Calculated properties

Cr2B in I4/mcm, (101) surface, no spin / DFT-r2SCAN / surface energy 3.67 J/m2